Crystal	Symmetry	System	Theory	Remark	Result
c-silicon	-	Sn substitutional next to a N substitutional, charge 0, spin 1/2, about C3v symmetry, nucleus: Si with 4 Si at 2.34 to 2.36 Å, 3.94 Å from the atom with the most spin, mean of 3 alike	HSE06	-	net unpaired spin inside the atomic Voronoi polyhedron 0.026 electrons; s contribution to the site's PAW-sphere spin magnetisation 0.002 electrons; p-projected spin magnetization within the atom's PAW sphere 0.005 electrons; atomic d spin population ρ$_{d}$ (PAW sphere) 0.002 electrons
beta-silicon nitride	-	vacancy on the Si sublattice, charge 0, spin 1, about Cs symmetry, nucleus: Si with 4 N at 1.71 to 1.74 Å, 1.71 Å from the atom with the most spin, mean of 2 alike	HSE06	-	net unpaired spin inside the atomic Voronoi polyhedron 0.005 electrons; s contribution to the site's PAW-sphere spin magnetisation -0.003 electrons; p-projected spin magnetization within the atom's PAW sphere -0.009 electrons; atomic d spin population ρ$_{d}$ (PAW sphere) 0.009 electrons
alpha-quartz silicon dioxide	No. 154	Cu interstitial next to a C dopant on an O site, charge +1, spin 1, about C1 symmetry, nucleus: Cu with 1 C at 1.90 Å and 3 O at 2.05 to 2.11 Å, part of the defect, 1.9 Å from the atom with the most spin	r2SCAN on HSE06 geometries	the ground state is unsure	net unpaired spin inside the atomic Voronoi polyhedron 0.537 electrons
IGZO	No. 10	Ag dopant on a Ga site, Ga and Zn ordered in rows, charge +1, spin 1/2, about Cs symmetry, nucleus: In with 6 O at 2.13 to 2.23 Å, 4.86 Å from the atom with the most spin, mean of 2 alike	HSE06	-	net unpaired spin inside the atomic Voronoi polyhedron 0.000 electrons
4H-silicon carbide	No. 186	B interstitial, 4H polytype, charge 0, spin 1/2, about Cs symmetry, nucleus: Si with 3 C at 1.86 to 1.89 Å and 1 B at 1.90 Å, 2.57 Å from the atom with the most spin	HSE06	this charge is never the stable one	net unpaired spin inside the atomic Voronoi polyhedron 0.068 electrons; s contribution to the site's PAW-sphere spin magnetisation 0.017 electrons; p-projected spin magnetization within the atom's PAW sphere 0.036 electrons; atomic d spin population ρ$_{d}$ (PAW sphere) 0.005 electrons
m-hafnia	-	H interstitial next to a Si dopant on a Hf site, charge 0, spin 1/2, about C1 symmetry, nucleus: Si with 3 O at 1.64 to 1.67 Å, part of the defect and with the most spin	r2SCAN on HSE06 geometries	this charge is never the stable one	net unpaired spin inside the atomic Voronoi polyhedron 0.379 electrons
zinc-blende SiGe	-	C interstitial, an ordered alloy, charge -1, spin 1/2, about Cs symmetry, nucleus: Ge with 4 Si at 2.42 to 2.51 Å, 3.45 Å from the atom with the most spin	DD-PBE0 on HSE06 geometries	-	net unpaired spin inside the atomic Voronoi polyhedron 0.033 electrons
hafnon (hafnium orthosilicate)	-	Si-on-Hf antisite, charge +2, spin 1, about C1 symmetry, nucleus: Hf with 8 O at 2.05 to 2.56 Å, 4.07 Å from the atom with the most spin	HSE06	a lower, rearranged state exists	net unpaired spin inside the atomic Voronoi polyhedron -0.011 electrons; p-projected spin magnetization within the atom's PAW sphere -0.001 electrons; atomic d spin population ρ$_{d}$ (PAW sphere) -0.010 electrons